First-principles data

La2Au3InAl4 (space group P-4m2, #115); r2SCAN meta-GGA; dNN(Au–Al) 2.50 Å; dNN(In–Al) 2.72 Å; dNN(La–Al) 3.36 Å
lithium iodate (LiIO3) (space group Pna21, #33); r²SCAN shifted to the HSE06 gap; E_onset (direct absorption, α = 1/μm) 5.33 eV; computed absorption onset relative to the band gap 0.05 eV; E_onset (direct absorption, α = 10/μm) 5.52 eV; optical absorption coefficient for vertical transitions at a wavelength of 589 nm 0.00 per μm; ideal solar cell efficiency for a 0.5 μm thick absorber with direct absorption only 0.0 %
Li2LaTa2O7 (space group I4/mmm, #139); r2SCAN meta-GGA; ε2 at 3 eV excluding the intraband (Drude) term 0.09; ε2 at 5 eV excluding the intraband (Drude) term 0.20
HfVO4F (space group C2/m, #12); HSE06 hybrid DFT; computed minimum vertical gap between the valence and conduction bands 4.47 eV; computed band gap in the presence of spin-orbit coupling 4.29 eV; computed min. direct gap (incl. SOC) 4.47 eV
Na2PtO3 (space group Fddd, #70); r2SCAN meta-GGA; computed minimum vertical gap between the valence and conduction bands 2.07 eV; computed band gap in the presence of spin-orbit coupling 1.95 eV
SrNiAgGe (space group P4/nmm, #129); r2SCAN meta-GGA; dNN(Ni–Ge) 2.33 Å; shortest Ag–Ag bond length 2.83 Å; dNN(Sr–Ge) 3.22 Å
TaNi2Te2Se (space group P21/m, #11); r²SCAN+rVV10; ωp 2.19 eV; rms electron group velocity at EF 3.33 ×10⁵ m/s; resistivity–mean free path product (ρλ) 37.4 ×10⁻¹⁶ Ω m²; smallest intraband plasma frequency 0.74 eV; largest principal value of ωp 3.49 eV; ρλ product along the best axis 15.2 ×10⁻¹⁶ Ω m²
BaAuZn2Sn (space group I4mm, #107); r2SCAN meta-GGA; average Bader volume of Ba 26.7 Å³; average Bader volume of Au 28.6 Å³; average Bader volume of Zn 17.8 Å³; average Bader volume of Sn 29.6 Å³